When a substitutional Br impurity at the Te site (Br_{Te}) in Sc6OsTe2 (P-62m) (sublattice concentration 1/6) is calculated with PBEsol, the energy of substitution is 0.93 eV.
We ran SOGGA on As substituting for Bi in Sr2HgPBi (P-1) (1 in 6) (remark: doubtful: it includes the strain energy of another functional's geometry) and found that its energy of substitution is -0.13 eV.
We ran HSE06 on a substitutional Sb impurity at the C site (Sb_{C}) in 3R β-CuCNS (R3m) (sublattice concentration 1/8) and found that its energy of substitution is 2.79 eV.
We ran PET-OMAD-S (machine-learned potential) on a substitutional Si impurity at the Ga site (Si_{Ga}) (site 1 of 3) in Sc4Ga3Ge (Pmm2) (sublattice concentration 1/12) and found that its energy of substitution is -0.57 eV.
We ran SevenNet-0 (machine-learned potential) on a substitutional Lu impurity at the Y site (Lu_{Y}) in delafossite YCuO2 (R-3m) (sublattice concentration 1/7) and found that its energy of substitution is -0.28 eV.
When a substitutional Ga impurity at the Al site (Ga_{Al}) (next to 8 Al and 6 Cr) in Cr4Al3 (I4/mmm) (sublattice concentration 1/15) is calculated with SCAN+rVV10 (remark: doubtful: it includes the strain energy of another functional's geometry), the energy of substitution is 0.25 eV.
We ran HSE06 on V substituting for W (site 2 of 2) in TaNbW2Se8 (P3m1) (1 in 8) (remark: doubtful: it includes the strain energy of another functional's geometry) and found that its energy of substitution is -0.25 eV.
When a substitutional Cd impurity at the In site (Cd_{In}) (site 1 of 2) in ScInO3 (R3) (sublattice concentration 1/8) is calculated with PET-OMat-S (machine-learned potential), the energy of substitution is 2.36 eV.
We ran MACE-MPA-0+D3(BJ) (machine-learned potential) on a substitutional C impurity at the N site (C_{N}) in GaAlNSb (Cc) (sublattice concentration 1/8) and found that its energy of substitution is 1.89 eV.
We ran optB86b-vdW on a substitutional Pb impurity at the Si site (Pb_{Si}) in Pt2Si (I4/mmm) (sublattice concentration 1/8) (remark: doubtful: it includes the strain energy of another functional's geometry) and found that its energy of substitution is 3.09 eV.
We ran HSE06 on a substitutional Mg impurity at the Zn site (Mg_{Zn}) in HfCuZn (P31m) (sublattice concentration 1/9) (remark: doubtful: it includes the strain energy of another functional's geometry) and found that its energy of substitution is 0.70 eV.
We ran MACE-MPA-0 (machine-learned potential) on a substitutional Ru impurity at the Rh site (Ru_{Rh}) in RhPtGe2 (Pmn21) (sublattice concentration 1/8) and found that its energy of substitution is 0.54 eV.
We ran BEEF-vdW on Ni substituting for Pd (site 3 of 3) in HfPd3Te7Se (P3m1) (1 in 9) (remark: doubtful: it includes the strain energy of another functional's geometry) and found that its energy of substitution is 0.18 eV.
We ran PBEsol on a substitutional Ti impurity at the Ir site (Ti_{Ir}) in CuIrS2 (P21/m) (sublattice concentration 1/8) and found that its energy of substitution is -1.98 eV.
We ran MACE-MPA-0 (machine-learned potential) on a substitutional B impurity at the N site (B_{N}) in Ti2ZnN MAX phase (sublattice concentration 1/8) and found that its energy of substitution is 2.99 eV.
When a substitutional Se impurity at the P site (Se_{P}) (4-fold site) in BaYMn4P4 (P4/mmm) (sublattice concentration 1/16) is calculated with PBEsol, the energy of substitution is 0.30 eV.
When a substitutional Ta impurity at the Nb site (Ta_{Nb}) (5-fold site) in Ba2Nb5O9 (P4/mmm) (sublattice concentration 1/10) is calculated with LDA (remark: doubtful: it includes the strain energy of another functional's geometry), the energy of substitution is -0.08 eV.
We ran LDA on a substitutional Sc impurity at the Te site (Sc_{Te}) (site 1 of 3) in α-As2Te3 (C2/m) (sublattice concentration 1/18) (remark: doubtful: it includes the strain energy of another functional's geometry) and found that its energy of substitution is -0.72 eV.
We ran rev-vdW-DF2 on a substitutional Al impurity at the Se site (Al_{Se}) (site 2 of 2) in gamma-GaSe (R3m) (sublattice concentration 1/14) and found that its energy of substitution is 3.14 eV.
We ran r²SCAN on a substitutional Li impurity at the Cu site (Li_{Cu}) (site 2 of 3) in Ca2MgCu4Ga3 (C222) (sublattice concentration 1/12) and found that its energy of substitution is 0.07 eV.
We ran r²SCAN on a substitutional Zn impurity at the In site (Zn_{In}) in InAl5P3Sb3 (P3m1) (sublattice concentration 1/4) and found that its energy of substitution is -0.46 eV.
We ran HSE06 on a substitutional P impurity at the O site (P_{O}) (site 1 of 5) in Sr4Ti4O11 (Pmm2) (sublattice concentration 1/22) (remark: doubtful: it includes the strain energy of another functional's geometry) and found that its energy of substitution is 5.30 eV.
We ran optB88-vdW on Sn substituting for Sb in Ti6VSb2 (P-62m) (1 in 6) (remark: doubtful: it includes the strain energy of another functional's geometry) and found that its energy of substitution is 0.58 eV.
We ran r2SCAN+rVV10 on Sb substituting for S (next to 2 Cr) in LaCrS3 (Pnma) (1 in 24) and found that its energy of substitution is 3.18 eV.
When a substitutional Pb impurity at the Ag site (Pb_{Ag}) (next to 1 Ag, 1 In and 7 La) in La3Ag3In (P-1) (sublattice concentration 1/12) is calculated with r2SCAN+SOC (remark: doubtful: it includes the strain energy of another functional's geometry), the energy of substitution is -1.09 eV.
We ran MACE-MPA-0 (machine-learned potential) on Ca substituting for Cu in stannite Cu2CdSnS4 (I-42m) (1 in 8) and found that its energy of substitution is -2.58 eV.
We ran PBEsol on Ga substituting for Zn in Pd7ZnSb2As2 (C2/m) (1 in 4) and found that its energy of substitution is -0.77 eV.
When a substitutional Bi impurity at the Te site (Bi_{Te}) (site 6 of 7) in Zr3TiSeTe7 (P3m1) (sublattice concentration 1/21) is calculated with rVV10, the energy of substitution is 1.44 eV.
When a substitutional Mn impurity at the Ga site (Mn_{Ga}) (site 1 of 2) in hexagonal Ga2S3 (sublattice concentration 1/12) is calculated with PBEsol, the energy of substitution is 1.24 eV.
We ran r²SCAN on Cu substituting for Co in Sr2CoGe2O7 (P-421m) (1 in 4) and found that its energy of substitution is 1.38 eV.
We ran HSE06 on a substitutional Ru impurity at the Ir site (Ru_{Ir}) in MgMoIr2 (P4/mmm) (sublattice concentration 1/16) and found that its energy of substitution is 0.86 eV.
We ran PBEsol on a substitutional La impurity at the Sr site (La_{Sr}) (9-fold site) in orthorhombic SrGe2 (sublattice concentration 1/8) (remark: doubtful) and found that its energy of substitution is -0.21 eV.